[LAK on r²SCAN+rVV10 geometries] Cl-substituted 2H-WSe₂ (P63/mmc, 1% of Se replaced, N_Cl = 3.2×10²⁰ cm⁻³), layered bulk, neutral dopants in a periodic supercell, undoped r2SCAN+rVV10 lattice parameters, without SOC (remark: the same calculation in HSE06 missed its lab check): theoretical energy gap change of the dopant-free host with an equal number of excess electrons in a homogeneous neutralizing background = 0.000 eV, m*_opt (undoped host + jellium, same electron concentration) = 0.543 m_e, unscreened plasma energy ħω_p of the undoped host at the same electron density in jellium = 0.905 eV
[LAK on r²SCAN geometries] In₂O₃ (Ia-3) at a substitutional P doping level of 1.9×10²¹/cm³ (6.25% of In positions), neutral dopant in a periodic supercell, site coordinated by 6 O, undoped r2SCAN lattice parameters, site symmetry 2, without SOC (remark: the same calculation in HSE06 missed its lab check; the host is distorted throughout the cell): theoretical energy gap change of the dopant-free host with an equal number of excess electrons in a homogeneous neutralizing background = -0.038 eV, blue shift of the absorption edge of the undoped host at the same electron concentration in jellium = 2.274 eV, m*_opt (undoped host + jellium, same electron concentration) = 0.721 m_e, unscreened plasma energy ħω_p of the undoped host at the same electron density in jellium = 2.70 eV
[LAK on r²SCAN geometries] GaP (F-43m) with S on 6.25% of the P sites (1.5×10²¹ cm⁻³), periodic array of neutral dopants, at the undoped r2SCAN lattice, no spin-orbit coupling (remark: the same calculation in HSE06 missed its lab check): theoretical energy gap change of the dopant-free host with an equal number of excess electrons in a homogeneous neutralizing background = -0.001 eV
[TASK on r²SCAN+rVV10 geometries] vanadium-doped 2H-MoS₂ (P63/mmc) at a doping level of 5.8×10²⁰ atoms/cm³ (3.12% Mo-site substitution), layered bulk, neutral dopants in a periodic supercell, undoped r2SCAN+rVV10 lattice parameters, without SOC (remark: the same calculation in HSE06 missed its lab check; the band edge that is followed isn't the host's outermost in this method): theoretical carrier-induced bandgap shift at matched hole density (undoped host, uniform neutralising background) = 0.005 eV
[HSE06 on r²SCAN geometries] SiGe:Zn (F-43m, N_Zn = 7.3×10²⁰ cm⁻³, 3.12% of Ge sites), ordered-alloy model without spin-orbit coupling, periodic arrangement of neutral dopant atoms, undoped bulk r2SCAN cell dimensions (remark: this method missed its lab check): theoretical carrier-induced bandgap shift at matched hole density (undoped host, uniform neutralising background) = -0.012 eV, optical effective mass for the same hole doping modelled by a uniform neutralising background instead of dopants = 0.345 m_e, unscreened plasmon energy of the undoped host at matched hole density in a homogeneous neutralizing background = 2.42 eV
[LAK on r²SCAN geometries] GaSb (F-43m) with Se on 1.56% of the Sb sites (2.7×10²⁰ cm⁻³), periodic array of neutral dopants, at the undoped r2SCAN+rVV10 lattice, no spin-orbit coupling (remark: the same calculation in HSE06 missed its lab check): theoretical energy gap change of the dopant-free host with an equal number of excess electrons in a homogeneous neutralizing background = -0.003 eV
[LAK on r²SCAN geometries] InP:Mn (F-43m, N_Mn = 6.1×10²⁰ cm⁻³, 3.12% of In sites), dopants neutral and periodically arranged, cell fixed at undoped r2SCAN+rVV10, Wyckoff site symmetry -43m, no SOC (remark: the same calculation in HSE06 missed its lab check): theoretical carrier-induced bandgap shift at matched hole density (undoped host, uniform neutralising background) = 0.009 eV, optical band gap widening (undoped host, same hole concentration, jellium background) = 0.324 eV, optical effective mass for the same hole doping modelled by a uniform neutralising background instead of dopants = 0.554 m_e, unscreened plasmon energy of the undoped host at matched hole density in a homogeneous neutralizing background = 1.24 eV
[TASK on r²SCAN+rVV10 geometries] 2H-WSe2 (P63/mmc) with Br on 6.25% of the Se sites (2.0×10²¹ cm⁻³), bulk layered crystal, periodic array of neutral dopants, at the undoped r2SCAN+rVV10 lattice, no spin-orbit coupling (remark: the same calculation in HSE06 missed its lab check): theoretical energy gap change of the dopant-free host with an equal number of excess electrons in a homogeneous neutralizing background = -0.019 eV
[HSE06 on r²SCAN geometries] BAs:Ge (F-43m, N_Ge = 5.7×10²⁰ cm⁻³, 1.56% of B sites), periodic neutral impurities, r2SCAN lattice of the undoped host, spin-orbit coupling neglected (remark: this method missed its lab check): theoretical energy gap change of the dopant-free host with an equal number of excess electrons in a homogeneous neutralizing background = -0.019 eV, m*_opt (undoped host + jellium, same electron concentration) = 0.323 m_e, unscreened plasma energy ħω_p of the undoped host at the same electron density in jellium = 1.56 eV
[TASK on r²SCAN geometries] InN:C (P63mc, [C] = 2.0×10²¹ cm⁻³, 6.25% of In sites), neutral dopant superlattice, lattice fixed at the undoped r2SCAN value, C_s site, without SOC (remark: the same calculation in HSE06 missed its lab check; the host is distorted throughout the cell): theoretical energy gap change of the dopant-free host with an equal number of excess electrons in a homogeneous neutralizing background = -0.103 eV, blue shift of the absorption edge of the undoped host at the same electron concentration in jellium = 2.265 eV, m*_opt (undoped host + jellium, same electron concentration) = 0.525 m_e, unscreened plasma energy ħω_p of the undoped host at the same electron density in jellium = 2.29 eV
[r²SCAN on r²SCAN+rVV10 geometries] vanadium-doped 2H-MoTe₂ (P63/mmc) at a doping level of 4.1×10²⁰ atoms/cm³ (3.12% Mo-site substitution), layered bulk, neutral dopants in a periodic supercell, undoped r2SCAN+rVV10 lattice parameters, without SOC (remark: the same calculation in HSE06 missed its lab check): theoretical carrier-induced bandgap shift at matched hole density (undoped host, uniform neutralising background) = 0.004 eV
[LAK on r²SCAN geometries] P6₃mc phase of InN with 2.78% of its indium atoms replaced by silicon (8.9×10²⁰ cm⁻³), periodic neutral impurities, r2SCAN lattice of the undoped host, spin-orbit coupling neglected (remark: the same calculation in HSE06 missed its lab check): theoretical energy gap change of the dopant-free host with an equal number of excess electrons in a homogeneous neutralizing background = -0.018 eV, blue shift of the absorption edge of the undoped host at the same electron concentration in jellium = 1.662 eV, m*_opt (undoped host + jellium, same electron concentration) = 0.413 m_e, unscreened plasma energy ħω_p of the undoped host at the same electron density in jellium = 1.72 eV
[TASK on r²SCAN geometries] Zn₂SnO₄ (P₄₁₂₂) with 12.5% Sb substitution for Zn (3.1×10²¹ cm⁻³), neutral dopant in a periodic supercell, site coordinated by 4 O, undoped r2SCAN lattice parameters, site symmetry 2, without SOC (remark: the same calculation in HSE06 missed its lab check): theoretical energy gap change of the dopant-free host with an equal number of excess electrons in a homogeneous neutralizing background = -0.104 eV, blue shift of the absorption edge of the undoped host at the same electron concentration in jellium = 1.738 eV, m*_opt (undoped host + jellium, same electron concentration) = 0.605 m_e, unscreened plasma energy ħω_p of the undoped host at the same electron density in jellium = 2.65 eV
[LAK on r²SCAN geometries] ZnO:As (P63mc, [As] = 2.6×10²¹ cm⁻³, 6.25% of Zn sites), neutral dopant superlattice, lattice fixed at the undoped r2SCAN value, C_s site, without SOC (remark: the same calculation in HSE06 missed its lab check): theoretical energy gap change of the dopant-free host with an equal number of excess electrons in a homogeneous neutralizing background = -0.026 eV, blue shift of the absorption edge of the undoped host at the same electron concentration in jellium = 1.948 eV, m*_opt (undoped host + jellium, same electron concentration) = 0.579 m_e, unscreened plasma energy ħω_p of the undoped host at the same electron density in jellium = 2.51 eV
[LAK on r²SCAN geometries] InAlP2 (P-4m2) with Cd on 12.5% of the In sites (1.4×10²¹ cm⁻³), ordered alloy, periodic array of neutral dopants, at the undoped r2SCAN lattice, no spin-orbit coupling (remark: the same calculation in HSE06 missed its lab check): theoretical carrier-induced bandgap shift at matched hole density (undoped host, uniform neutralising background) = 0.048 eV, optical effective mass for the same hole doping modelled by a uniform neutralising background instead of dopants = 0.740 m_e, unscreened plasmon energy of the undoped host at matched hole density in a homogeneous neutralizing background = 1.59 eV
[DFT (r2SCAN)] InAlP₂ (P-4m2) with 6.25% Se substitution for P (1.4×10²¹ cm⁻³), ordered-alloy model without spin-orbit coupling, periodic arrangement of neutral dopant atoms, undoped bulk r2SCAN cell dimensions (remark: the same calculation in HSE06 missed its lab check): theoretical energy gap change of the dopant-free host with an equal number of excess electrons in a homogeneous neutralizing background = -0.021 eV
[DFT (r2SCAN)] wurtzite CdS (P6₃mc) in which 2.78% of the Cd sites hold In, a dopant density of 5.5×10²⁰ cm⁻³, regular array of uncharged dopant atoms, r2SCAN+rVV10-optimized cell of the undoped host, spin-orbit effects omitted (remark: the same calculation in HSE06 missed its lab check): theoretical energy gap change of the dopant-free host with an equal number of excess electrons in a homogeneous neutralizing background = -0.016 eV, blue shift of the absorption edge of the undoped host at the same electron concentration in jellium = 1.077 eV, m*_opt (undoped host + jellium, same electron concentration) = 0.375 m_e, unscreened plasma energy ħω_p of the undoped host at the same electron density in jellium = 1.43 eV
[LAK on r²SCAN geometries] InAlP2 (P-4m2) with Cd on 6.25% of the In sites (6.8×10²⁰ cm⁻³), ordered alloy, periodic array of neutral dopants, at the undoped r2SCAN lattice, no spin-orbit coupling (remark: the same calculation in HSE06 missed its lab check): theoretical carrier-induced bandgap shift at matched hole density (undoped host, uniform neutralising background) = 0.024 eV, optical effective mass for the same hole doping modelled by a uniform neutralising background instead of dopants = 0.705 m_e, unscreened plasmon energy of the undoped host at matched hole density in a homogeneous neutralizing background = 1.15 eV
[LAK on r²SCAN geometries] CdTe (F-43m) with Al on 3.12% of the Cd sites (4.5×10²⁰ cm⁻³), periodic array of neutral dopants, at the undoped r2SCAN+rVV10 lattice, no spin-orbit coupling (remark: the same calculation in HSE06 missed its lab check): theoretical energy gap change of the dopant-free host with an equal number of excess electrons in a homogeneous neutralizing background = -0.004 eV
[LAK on r²SCAN geometries] In₂O₃:Nb (Ia-3, [Nb] = 4.8×10²⁰ cm⁻³, 1.56% of In sites), neutral dopant in a periodic supercell, site coordinated by 6 O, undoped r2SCAN lattice parameters, site symmetry 2, without SOC (remark: the same calculation in HSE06 missed its lab check): theoretical energy gap change of the dopant-free host with an equal number of excess electrons in a homogeneous neutralizing background = -0.005 eV, blue shift of the absorption edge of the undoped host at the same electron concentration in jellium = 1.180 eV, m*_opt (undoped host + jellium, same electron concentration) = 0.392 m_e, unscreened plasma energy ħω_p of the undoped host at the same electron density in jellium = 1.83 eV
[HSE06 on r²SCAN geometries] GaN:Hf (P63mc, [Hf] = 1.2×10²¹ cm⁻³, 2.78% of Ga sites), periodic neutral impurities, r2SCAN lattice of the undoped host, spin-orbit coupling neglected (remark: this method missed its lab check): theoretical energy gap change of the dopant-free host with an equal number of excess electrons in a homogeneous neutralizing background = -0.132 eV, blue shift of the absorption edge of the undoped host at the same electron concentration in jellium = 1.437 eV, m*_opt (undoped host + jellium, same electron concentration) = 0.436 m_e, unscreened plasma energy ħω_p of the undoped host at the same electron density in jellium = 1.96 eV
[DFT (r2SCAN)] InSb:Zn (F-43m, N_Zn = 4.5×10²⁰ cm⁻³, 3.12% of In sites), regular array of uncharged dopant atoms, r2SCAN+rVV10-optimized cell of the undoped host, spin-orbit effects omitted (remark: the same calculation in HSE06 missed its lab check): theoretical carrier-induced bandgap shift at matched hole density (undoped host, uniform neutralising background) = 0.004 eV, optical band gap widening (undoped host, same hole concentration, jellium background) = 0.407 eV, optical effective mass for the same hole doping modelled by a uniform neutralising background instead of dopants = 0.377 m_e, unscreened plasmon energy of the undoped host at matched hole density in a homogeneous neutralizing background = 1.28 eV
[TASK on r²SCAN geometries] GaAs (F-43m) with Hg on 3.12% of the Ga sites (6.9×10²⁰ cm⁻³), periodic array of neutral dopants, at the undoped r2SCAN lattice, no spin-orbit coupling (remark: the same calculation in HSE06 missed its lab check): theoretical carrier-induced bandgap shift at matched hole density (undoped host, uniform neutralising background) = 0.009 eV, optical band gap widening (undoped host, same hole concentration, jellium background) = 0.429 eV, optical effective mass for the same hole doping modelled by a uniform neutralising background instead of dopants = 0.402 m_e, unscreened plasmon energy of the undoped host at matched hole density in a homogeneous neutralizing background = 1.54 eV
[HSE06 on r²SCAN geometries] InSb (F-43m) with Be on 3.12% of the In sites (4.5×10²⁰ cm⁻³), periodic array of neutral dopants, at the undoped r2SCAN+rVV10 lattice, no spin-orbit coupling (remark: this method missed its lab check): theoretical carrier-induced bandgap shift at matched hole density (undoped host, uniform neutralising background) = -0.012 eV, optical band gap widening (undoped host, same hole concentration, jellium background) = 0.392 eV, optical effective mass for the same hole doping modelled by a uniform neutralising background instead of dopants = 0.369 m_e, unscreened plasmon energy of the undoped host at matched hole density in a homogeneous neutralizing background = 1.30 eV